DFT results

Q: What does RPBE give for a Ge•(Si₂Ge) dangling bond near the relaxed Si0.5Ge0.5(001)/SiO2 boundary (0.9 Å into the Si0.5Ge0.5 from interface 1, total charge 0, reaction: Ge-H → H in one of that atom's back bonds) (remark: one path at one site in one model; the same calculation in HSE06 missed its lab check)?
A: The forward activation energy is 1.44 eV.